tantalum niobium tungsten silicide TaNbWSi₆ (Fmm2, No. 42), neutral silicon vacancy (next to 3 Nb, 5 Si, 1 Ta and 1 W), periodic cell with 27 atoms | r2SCAN | density of states within about 0.4 eV of the Fermi level: 0.362 states/eV per atom
In₄S₃Se₃ (C2, No. 5) | PBEsol | lowest optical phonon at the zone centre (negative if imaginary): 49.12 cm⁻¹
cadmium mercury zinc selenide CdHgZnSe₃ (Cm, No. 8), (010) face, 10.5 Å thick layer | HISS | computed band gap: 2.18 eV
Ag4Al7 (P1), Zn substituting for Ag (site 2 of 4), 1 in 12 | r2SCAN+SOC (remark: doubtful: it includes the strain energy of another functional's geometry) | substitution energy: -0.01 eV
LaFeCN (P4/nmm, No. 129), gallium at the iron position, 1 of 8 replaced | PBEsol+DMFT | largest lasting moment of a d shell in the paramagnet: 0.772 μB | largest instantaneous moment of a d shell: 1.941 μB
L13 Pt₃Cu | HISS | density of states within about 0.4 eV of the Fermi level: 0.557 states/eV per atom
intermetallic MnCo₂Al (Fm-3m, No. 225), molybdenum at the manganese position, 1 of 8 replaced | PBEsol | substitution energy: 0.24 eV
intermetallic Au₂GaSn₂ (Cmc2₁, No. 36) | vdW-DF-cx | density of states within about 0.2 eV of the Fermi level: 0.249 states/eV per atom
In₆GaP₃As₄ (R3m, No. 160), tellurium at the arsenic position (site 4 of 4), 1 of 16 replaced | PBEsol | computed gap between filled and empty levels: 0.000 eV
cesium molybdenum oxide CsMoO₃ (P2₁/m, No. 11), (001) face, 14.2 Å thick layer | HSE06 (remark: doubtful: it includes the strain energy of another functional's geometry) | surface energy: 0.09 J/m²
intermetallic Fe₂Pt₄Ni₃ (C2/m, No. 12) | r2SCAN (remark: doubtful: it includes the strain energy of another functional's geometry) | formation energy: -0.23 eV per atom
Ta3WC3 (R3m), (11-20) surface, 7.7 Å film | vdW-DF-C09 | work function: 3.87 eV